Calculated properties

When tetragonal Cu2Al2Rh (space group #83) ((001) in-plane biaxial strain of -1.5%) is calculated with PET-MAD-S 1.6 (machine-learned potential) (remark: doubtful: it relaxed to a cell whose proportions differ from the given one's by over 8%), the E(ε) − E(0) is 1.893 meV per atom and the avg. in-plane stress (+ = tension) is -1.474 GPa.
We ran r²SCAN+D3(BJ) on monoclinic Sn6H14O5 (space group #5) (3 GPa) and found that its conduction-band effective mass is 0.56 m0.
When monoclinic Pb3SnMg4Sr4 (space group #6) (same cell size and shape as Sr4Mg4Ga3Sn) is calculated with r2SCAN, the mean NN distance is 3.051 Å and the average Pb-site bond length (first coordination sphere) is 3.161 Å.
We ran PBEsol on cubic Pb3SiO (space group #221) and found that its formation energy is -0.06 eV/atom.
When trigonal GaTiMoC (space group #164) is calculated with PET-OMat-S (machine-learned potential), the lowest zone-centre optic mode frequency (negative when imaginary) is 90.25 cm^-1.
We ran PBEsol+DMFT on α-manganese(III) oxide (space group #206) and found that its largest persistent d-electron local moment in the paramagnet is 3.927 Bohr magnetons and its largest unscreened (instantaneous) d-shell local moment is 4.005 Bohr magnetons.
When MgZr4N5 (space group I4/m) is calculated with r2SCAN, the density of states within about 0.2 eV of the Fermi energy is 0.216 states/eV per atom.
We ran PBEsol on tetragonal IrPt9Mg2 (space group #123) and found that its bulk modulus K is 239 GPa.